DFT results

Task: estimate the transition-state theory on rev-vdW-DF2//r²SCAN+rVV10 (no better than guessing on published processes) result for the initial uptake of Mo(CO)6 after the inhibitor acetylacetone (enol) (100 Pa; a layer with a one-molecule gap in each cell wherever it stays) on bare W(110) vs. amorphous Si3N4 (4.3 nm⁻² NH2, 4.3 nm⁻² NH) (precursor at 10 Pa) (remark: this method missed its lab check on sticking probabilities; first steps on ideal surfaces, not a film's selectivity; one patch of a glass that a learned potential made; the slab has a lower form; this approach missed its lab check on selectivity; uptake on W(110) may be too high).
Answer: base-10 logarithm of the uptake rate on W(110) relative to Si3N4 at 150 °C 13.2, base-10 logarithm of the uptake rate on W(110) relative to Si3N4 at 250 °C 11.5 and base-10 logarithm of the uptake rate on W(110) relative to Si3N4 at 350 °C 10.3